Calculated properties

## HfTi3O8 in P2/m, Cl substituting for O (site 3 of 4), 12.5% Cl
DFT-PBEsol results
lattice parameter a: 4.839 Å
unit-cell edge length b: 3.056 Å
cell length c: 9.636 Å
average nearest-neighbor distance at the 3-coordinate dopant site: 2.474 Å
volumetric strain based on volume per atom: 9.064 %

## α-quartz SiO2 in P3221, (0001) surface, 9.1 Å film
DFT-PBE results
remark: doubtful: it includes the strain energy of another functional's geometry
specific surface energy: 2.30 J m-2
observed: SiO2 (quartz, P3121): mean surface energy = 0.78 J/m² (powder)

## BiSbS3 in P2_1/m, No. 11, two-dimensional (2D) nanosheet, 2-layer slab
DFT-r2SCAN results
EA: 5.11 eV

## GeHfSiO6 in P2, No. 3
MACE-MPA-0 (machine-learned potential) results
remark: doubtful: the cell and its end members may not have kept one structure
alloy formation enthalpy from the C222 parent compounds GeSi2O6 and GeHf2O6: -0.244 meV per atom

## GaAlN2 in P3m1, Ge substituting for N (site 6 of 6), 1 in 24
PET-OMat-S (machine-learned potential) results
substitution energy E_sub: 6.20 eV

## rock-salt BaS in Fm-3m, (001) surface, 9.6 Å film
PBE+D3(BJ) results
specific surface energy: 0.47 J m-2

## Zr3CN in R-3, (0001) surface, 15.8 Å film
DFT-PBEsol results
electron work function: 4.65 eV

## NiAs2, (111) film, about 10 Å thick, with P for the outermost As
DFT (LDA) results
mean density of states in a window of roughly ±0.2 eV centred on EF: 0.347 states/eV per atom

## Ti3CN2 in P-3m1, No. 164, hafnium-on-titanium substitution (next to 6 N), site fraction 1/12
DFT-r2SCAN results
lattice parameter a: 3.042 Å
cell length c: 7.441 Å
average nearest-neighbor distance at the 6-coordinate dopant site: 2.166 Å
volumetric strain based on volume per atom: 2.063 %

## NaHS in P2_1/m, No. 11
DFT-HSE06 results
calculated smallest direct gap: 4.388 eV

## W3Mo in Cmmm, (010) surface, 6.7 Å film
DFT (LDA) results
remark: doubtful
mean density of states in a window of roughly ±0.2 eV centred on EF: 0.927 states/eV per atom

## SiS2 in Pa-3
DFT-HSE06 results
calculated smallest direct gap: 0.169 eV

## Si6Ge5C in C2, No. 5
vdW-DF-C09 results
remark: doubtful: it includes the strain energy of another functional's geometry
alloy formation enthalpy from the Imm2 parent compounds SiGe and SiC: 48.72 meV per atom

## ordered Ta0.5Nb0.5P in C2, No. 5
PET-MAD-S 1.6 (machine-learned potential) results
atomic volume: 15.8 Å³ per atom

## HfSnO4 in Cmmm, neutral O vacancy (next to 2 Hf and 1 Sn), under +3% of biaxial strain in the (001) plane ({001} on the underlying tetragonal axes), 24-atom cell
DFT-PBEsol results
mean outward NN displacement Δr around the defect: -0.143 Å
maximum displacement of a host atom from its unrelaxed position: 0.702 Å

## GeSb2Se4 in R3m, No. 160, two-dimensional (2D) nanosheet, 1-layer-thick film
HSE03 results
calculated bandgap energy: 0.22 eV